Computed values

With hybrid DFT (HSE06), we obtain for Th3P4-type Sm3S4 a net magnetic moment μ of 2.29 μB per atom.
Calculations on FePd4Ni4 in No. 139 with DFT (r2SCAN) yield a net magnetic moment μ of 0.83 μB per atom.